Simulation summary

- initially clean Mo(110) surface with F at a coverage of 4.8 × 10¹⁴ cm⁻², recoil ejection of MoF from the surface, whole MoF group kicked away from the surface along its normal, ligands shared with neighbours included, 10 Mo-Mo, 1 Mo-F and 2 F-Mo surface bonds, Mo 1.37 Å below the topmost atom, 0.84 nm² slab cell at 0 K, single trajectory, 9.81 eV recoil: r²SCAN molecular dynamics vertical displacement of MoF at 145.31 fs 3.53 Å, vertical displacement of MoF at 187.81 fs 4.01 Å, vertical displacement of MoF at 253.19 fs 4.52 Å